DFT results

According to r2SCAN, a neutral Cd vacancy (site 6 of 6) in Cd6SSe5 (P3m1) (36-atom cell) (remark: doubtful) has a total spin moment per cell of 0.469 μB and a largest atomic spin magnetic moment of 0.061 μB.
According to LDA, a two-dimensional crystal of SnZnSe2 (R3m) (1-layer slab) has a conduction-band effective mass of 0.41 m₀.
At the HSE06@PBE level, a two-dimensional crystal of W2Se3Te (C2/m) (2-layer slab) shows a theoretical E_g^dir of 1.761 eV.
At the PBE+D3(BJ) level, NaLiCl2 (P4/mmm) shows a theoretical E_g of 5.71 eV.